Calculated properties

DFT (LDA) predicts that OsTi<sub>3</sub> (#71) has an energy of formation of -0.4 eV per atom.